formula & space group & system & method & remark & result \\
\hline
ZnSi2O5 & Cmcm, #63 & - & r2SCAN meta-GGA & - & lattice parameter a 3.139 Å; b lattice parameter 10.01 Å; c 9.752 Å; ρ 4.368 g/cm3; average nearest-neighbor distance ⟨dNN⟩ 1.727 Å; shortest interatomic distance 1.663 Å \\
Ni4Fe3Mn3 & P4/mmm, #123 & - & DFT (PBEsol) & doubtful & lattice parameter a 2.440 Å; c 17.70 Å; ρ 8.936 g/cm3; average nearest-neighbor distance ⟨dNN⟩ 2.437 Å; shortest interatomic distance 2.431 Å \\
SnRh6Sb & Fm-3m, #225 & indium-for-tin substitution, 1 in 4 & r2SCAN meta-GGA & - & lattice parameter a 7.850 Å; doped-site bond distance d_avg, averaged over the 12 nearest neighbours 2.786 Å; change in cell volume per atom -0.011 % \\
Al4Mo & Cm, #8 & copper-for-molybdenum substitution (10-fold site), 1 in 6 & r2SCAN meta-GGA & - & lattice parameter a 5.213 Å; b lattice parameter 17.72 Å; c 5.137 Å; doped-site bond distance d_avg, averaged over the 10 nearest neighbours 2.661 Å; change in cell volume per atom -1.237 % \\
Rb3KS2 & P-4m2 & Br substituting for S, 1 in 8 & r2SCAN meta-GGA & - & lattice parameter a 5.508 Å; c 7.789 Å; doped-site bond distance d_avg, averaged over the 8 nearest neighbours 3.566 Å; change in cell volume per atom 4.078 % \\
Sn5MgTe6 & C2/m, #12 & bismuth-for-tin substitution (site 2 of 3), 1 in 15 & r2SCAN meta-GGA & - & lattice parameter a 7.763 Å; b lattice parameter 13.35 Å; c 7.783 Å; doped-site bond distance d_avg, averaged over the 6 nearest neighbours 3.186 Å; change in cell volume per atom 0.350 % \\
K3H2GeNO3 & P-1, #2 & indium-for-germanium substitution, 1 in 4 & HSE06 hybrid DFT & - & lattice parameter a 6.406 Å; b lattice parameter 6.838 Å; c 7.292 Å; doped-site bond distance d_avg, averaged over the 4 nearest neighbours 2.062 Å; change in cell volume per atom 2.772 % \\
ZnPd4Ca2Ge3 & P-4m2, #115 & - & r2SCAN meta-GGA & - & lattice parameter a 4.298 Å; c 10.12 Å \\
In3Ga2Al3N8 & Cmm2 & - & r2SCAN meta-GGA & - & lattice parameter a 6.552 Å; b lattice parameter 6.555 Å; c 9.277 Å \\
Ti3AlC & Cmcm & Si substituting for C, 1 in 6 & r2SCAN meta-GGA & - & lattice parameter a 3.181 Å; b lattice parameter 10.76 Å; c 8.674 Å; doped-site bond distance d_avg, averaged over the 6 nearest neighbours 2.366 Å; change in cell volume per atom 3.433 % \\
HfZr2N & R-3m & - & r2SCAN meta-GGA & - & lattice parameter a 3.237 Å; c 23.64 Å; ρ 8.711 g/cm3; average nearest-neighbor distance ⟨dNN⟩ 2.519 Å; shortest interatomic distance 2.284 Å \\
La4SbSe2S & Imma, #74 & - & r2SCAN meta-GGA & - & lattice parameter a 8.715 Å; b lattice parameter 8.762 Å; c 12.36 Å \\
InMnTa2 & P4/mmm, #123 & - & r2SCAN meta-GGA & - & lattice parameter a 2.949 Å; c 7.802 Å; ρ 13.01 g/cm3; average nearest-neighbor distance ⟨dNN⟩ 2.692 Å; mean Ta–neighbor distance (4 nearest neighbors) 2.607 Å \\
Pt9MnSc2 & P4/mmm, #123 & - & r2SCAN meta-GGA & - & lattice parameter a 3.955 Å; c 11.88 Å \\
PtIr & P4/nmm, #129 & - & r2SCAN meta-GGA & - & lattice parameter a 2.742 Å; c 7.854 Å \\
RhPd3 & I4/mmm & - & r2SCAN meta-GGA & - & lattice parameter a 3.877 Å; c 7.856 Å \\